According to r²SCAN+rVV10, Ag2Pb3Se4 (R-3m) has a mass density of 8.08 g/cm³ and a ΔE vs. competing phases of 20 meV atom⁻¹.
At the DFT-PBE level, CrOCl (Pmmn) shows a mass density of 3.15 g/cm³, a ΔE vs. competing phases of 23 meV atom⁻¹ and an E_coh per atom of 4.49 eV/atom. Experimentally, it has a density of 3.5 g/cm³.
At the r²SCAN+rVV10 level, Nb3TaLu4O16 (P2) shows a mass density of 8.35 g/cm³, a ΔE vs. competing phases of 1 meV atom⁻¹ and an E_coh per atom of 7.37 eV/atom.
At the DFT-r2SCAN level, VKO2F (Pmm2) shows a mass density of 3.31 g/cm³, a ΔE vs. competing phases of 104 meV atom⁻¹ and an E_coh per atom of 5.10 eV/atom.
At the DFT-r2SCAN level, Be2Ta2CN2 (R-3m) shows a mass density of 11.14 g/cm³, a ΔE vs. competing phases of 177 meV atom⁻¹, an E_coh per atom of 6.71 eV/atom and a N(EF) of 0.03 per eV per atom.
At the DFT-PBE level, CaBa2Cl6 (Fm-3m) shows a mass density of 3.42 g/cm³, a ΔE vs. competing phases of 205 meV atom⁻¹ and an E_coh per atom of 3.95 eV/atom.
At the r²SCAN+U level, CrMoO4 (P-421m) shows a mass density of 5.53 g/cm³ and a ΔE vs. competing phases of -14 meV atom⁻¹.
According to DFT-PBE, CeTa4B5 (Cmmm) has a mass density of 11.85 g/cm³, a ΔE vs. competing phases of 16 meV atom⁻¹, an E_coh per atom of 7.54 eV/atom and a N(EF) of 0.37 per eV per atom.